First-principles data

MS1 run on cubic Ni5U [F-43m], Pd_Ni (16-fold site), 1/20 substitution (remark: doubtful: the moment doesn't fit the electron count, so bands are partly filled on this k-mesh) finished: net μ_spin per cell = 1.102 Bohr magnetons, largest on-site spin moment = 0.549 Bohr magnetons
GGA-PBEsol run on In2Si2O7 [C2/m], C substituting for O (site 3 of 3), 1 in 28 (remark: doubtful: the cell isn't fully relaxed) finished: net μ_spin per cell = 2 Bohr magnetons, largest on-site spin moment = 0.890 Bohr magnetons
BLYP run on monoclinic TaCuSrS4 [P21/m], Pd_Cu, 1/4 substitution finished: net μ_spin per cell = 1 Bohr magnetons, largest on-site spin moment = 0.421 Bohr magnetons
SCAN run on Rb2MgCl2Br2 [I4/mmm], neutral Br vacancy, 35-atom cell finished: net μ_spin per cell = 1 Bohr magnetons, largest on-site spin moment = 0.071 Bohr magnetons
r2SCAN meta-GGA run on manganese disulfide, Fe_Mn in a sheet, dopant: Fe, 8.33% (remark: doubtful: the moment doesn't fit the electron count, so bands are partly filled on this k-mesh) finished: net μ_spin per cell = 34.79 Bohr magnetons, largest on-site spin moment = 3.112 Bohr magnetons
r2SCAN meta-GGA run on monoclinic V2Si2O7 [C2/m], B_Si, 1/6 substitution finished: net μ_spin per cell = 11 Bohr magnetons, largest on-site spin moment = 1.592 Bohr magnetons
AM05 run on orthorhombic La2BaTe4 [Cmcm], Bi_Te (next to 2 Ba and 2 La), 1/16 substitution finished: net μ_spin per cell = 1 Bohr magnetons, largest on-site spin moment = 0.600 Bohr magnetons
GGA-PBEsol run on orthorhombic VSr3N3 [Cmcm], neutral Vac_Sr (site 1 of 2), 28 atoms/cell finished: net μ_spin per cell = 2 Bohr magnetons, largest on-site spin moment = 0.292 Bohr magnetons
GGA-PBEsol run on monoclinic ordered Cd0.375Zn0.625S0.625Se0.375 [Cm], neutral V_Zn (site 4 of 5), 32 atoms/cell (remark: doubtful) finished: net μ_spin per cell = 0.183 Bohr magnetons, largest on-site spin moment = 0.047 Bohr magnetons
vdW-DF-cx run on Mg2CdZn5O8 [P3m1], neutral Cd vacancy, 64-atom cell (remark: doubtful: the moment doesn't fit the electron count, so bands are partly filled on this k-mesh) finished: net μ_spin per cell = 1.639 Bohr magnetons, largest on-site spin moment = 0.578 Bohr magnetons
DFT-LDA run on chalcopyrite zinc tin arsenide, Mo_Sn, 1/8 substitution finished: net μ_spin per cell = 1.925 Bohr magnetons, largest on-site spin moment = 1.298 Bohr magnetons
r2SCAN meta-GGA run on tetragonal RhRb4O5 [I4], N_O (site 1 of 2), 1/15 substitution finished: net μ_spin per cell = 6 Bohr magnetons, largest on-site spin moment = 1.250 Bohr magnetons
EV93 run on monoclinic GeSH2 [Cm], neutral S_Ge, 36 atoms/cell finished: net μ_spin per cell = 1.999 Bohr magnetons, largest on-site spin moment = 0.517 Bohr magnetons
r2SCAN+rVV10 run on rhombohedral RuLa2BaO6 [R-3], neutral Ba_La, 40 atoms/cell finished: net μ_spin per cell = 9 Bohr magnetons, largest on-site spin moment = 1.793 Bohr magnetons
PBEsol+U run on orthorhombic lithium manganate(V) [Pmn21], F_O (site 1 of 3), dopant: F, 6.25% finished: net μ_spin per cell = 9 Bohr magnetons, largest on-site spin moment = 3.054 Bohr magnetons
HSE06 hybrid DFT run on edgarite (FeNb3S6), Zn_Fe, 1/4 substitution finished: net μ_spin per cell = 2.69 Bohr magnetons, largest on-site spin moment = 1.744 Bohr magnetons
MGGAC run on monoclinic GaCaLiN2 [P21/c], Co_Li, dopant: Co, 25% finished: net μ_spin per cell = 2 Bohr magnetons, largest on-site spin moment = 1.875 Bohr magnetons
r2SCAN meta-GGA run on tetragonal SnIn2Te [I-42d], Cd_In, 1/16 substitution (remark: doubtful: the moment doesn't fit the electron count, so bands are partly filled on this k-mesh) finished: net μ_spin per cell = 0.739 Bohr magnetons, largest on-site spin moment = 0.082 Bohr magnetons
PBEsol+U run on monoclinic barium tungstate [C2/c], Ca_W, 1/4 substitution finished: net μ_spin per cell = 4 Bohr magnetons, largest on-site spin moment = 0.858 Bohr magnetons
r2SCAN+rVV10 run on Ga5AlN4P2 [R3], Fe substituting for Ga (next to 4 N), 1 in 10 finished: net μ_spin per cell = 5 Bohr magnetons, largest on-site spin moment = 3.865 Bohr magnetons
PBEsol+SOC run on cubic Y2O3 [Ia-3], Na substituting for Y (site 1 of 2), 1 in 16 finished: net μ_spin per cell = 1.992 Bohr magnetons, largest on-site spin moment = 0.129 Bohr magnetons, maximum absolute m_orb over all atomic sites = 0.004 Bohr magnetons
r2SCAN+D3(BJ) run on NaNb3O8 [Pmmn], Hf substituting for Nb (4-fold site), 1 in 12 finished: net μ_spin per cell = 1 Bohr magnetons, largest on-site spin moment = 0.394 Bohr magnetons
vdW-DF2 run on wurtzite indium phosphide [P63mc], Ni_In, 1/18 substitution (remark: doubtful: the moment doesn't fit the electron count, so bands are partly filled on this k-mesh) finished: net μ_spin per cell = 1.5 Bohr magnetons, largest on-site spin moment = 0.703 Bohr magnetons
r2SCAN meta-GGA run on monoclinic aluminum niobate, Ni_Al, 1/6 substitution finished: net μ_spin per cell = 1 Bohr magnetons, largest on-site spin moment = 0.886 Bohr magnetons
r2SCAN+D3(BJ) run on orthorhombic silicon diselenide, Re_Si, 1/16 substitution finished: net μ_spin per cell = 1 Bohr magnetons, largest on-site spin moment = 0.573 Bohr magnetons
GGA-PBEsol run on tetragonal ordered Sc0.625In0.375N [P4mm], Pb_In (site 2 of 3), dopant: Pb, 8.33% (remark: doubtful) finished: net μ_spin per cell = 0.252 Bohr magnetons, largest on-site spin moment = 0.024 Bohr magnetons
r2SCAN+rVV10 run on InGa3PAs3 [R3m], Cd substituting for In, 1 in 4 (remark: doubtful: the moment doesn't fit the electron count, so bands are partly filled on this k-mesh) finished: net μ_spin per cell = 0.551 Bohr magnetons, largest on-site spin moment = 0.085 Bohr magnetons
r2SCAN+rVV10 run on orthorhombic Cd2Mg2CsAs3 [Pmmm], neutral As_i, 32 atoms/cell (remark: doubtful) finished: net μ_spin per cell = 0.337 Bohr magnetons, largest on-site spin moment = 0.065 Bohr magnetons
HSE06 hybrid DFT run on orthorhombic Fe2RbTe3 [Cmcm], neutral Te_Fe, 24 atoms/cell finished: net μ_spin per cell = 2 Bohr magnetons, largest on-site spin moment = 3.391 Bohr magnetons
r2SCAN+rVV10 run on monoclinic Zr2MnIn2S6 [C2/m], Cd_In, 1/6 substitution (remark: not the ground state) finished: net μ_spin per cell = 14.07 Bohr magnetons, largest on-site spin moment = 4.424 Bohr magnetons
GGA-PBEsol run on orthorhombic Ti2LaKO6 [Imm2], Zr_La, 1/4 substitution (remark: doubtful) finished: net μ_spin per cell = 0.198 Bohr magnetons, largest on-site spin moment = 0.021 Bohr magnetons
GAM run on CdIn2O4 [I41/amd], W substituting for Cd, 1 in 4 finished: net μ_spin per cell = 0.001 Bohr magnetons